* Ga<sub>3</sub>(SeO<sub>4</sub>)<sub>2</sub>F<sub>5</sub> (C2/c): a calculation of effective masses (r2SCAN on HSE06's structure, without spin-orbit coupling) DOS effective mass of electrons m<sub>de</sub> 0.53 mₑ, hole DOS mass 11.01 mₑ, average hole effective mass 9.88 mₑ, minimum CB to CB+1 separation ΔE<sub>min</sub> around the CBM 0.62 eV, lightest principal electron mass 0.44 mₑ, m*<sub>e</sub> along the heaviest axis 0.60 mₑ
* TbScSe<sub>2</sub> (C2/m): r2SCAN meta-GGA ρ 6.77 g cm⁻³, signed distance to the hull of all other phases (positive above) 33 meV atom⁻¹, DOS at the Fermi level 0.53 per eV per atom
* ZnBeSi2N4 (I-4): r2SCANh atomic volume 9.2 Å^3/atom
* CaCuOI<sub>2</sub> (P-3m1): r2SCAN+rVV10 ρ 4.90 g cm⁻³, signed distance to the hull of all other phases (positive above) 266 meV atom⁻¹, atomization energy per atom 3.59 eV atom⁻¹